* Nb2CN in P3m1, W substituting for Nb (site 3 of 4), 6.25% W: HSE06 density of states N(E) averaged over approximately E_F ± 0.4 eV 0.311 states/eV per atom
* shandite-type Pd₃Tl₂S₂, V_S×, simulation box of 28 atoms: HSE06 density of states N(E) averaged over approximately E_F ± 0.4 eV 0.407 states/eV per atom
* Ti₂ZnAl in P4/mmm: WC density of states N(E) averaged over approximately E_F ± 0.4 eV 0.948 states/eV per atom
* LaRu₂Ga₂B in P4/mmm, Sn_Ga, site fraction 1/8: optB88-vdW density of states N(E) averaged over approximately E_F ± 0.4 eV 0.361 states/eV per atom
* delta-Cr, Be_Cr (12-fold site), site fraction 1/32: PBEsol density of states N(E) averaged over approximately E_F ± 0.4 eV 0.842 states/eV per atom
* NbSi₄C₅ in I-4m2: r2SCAN density of states N(E) averaged over approximately E_F ± 0.4 eV 0.289 states/eV per atom
* Ge₂SbS₃ in P-1, V_S× (next to 1 Ge and 2 Sb), simulation box of 36 atoms: r²SCAN+rVV10 density of states N(E) averaged over approximately E_F ± 0.4 eV 0.197 states/eV per atom
* ZrTa₃Al₂C₂ in P3m1: rev-vdW-DF2 density of states N(E) averaged over approximately E_F ± 0.4 eV 0.326 states/eV per atom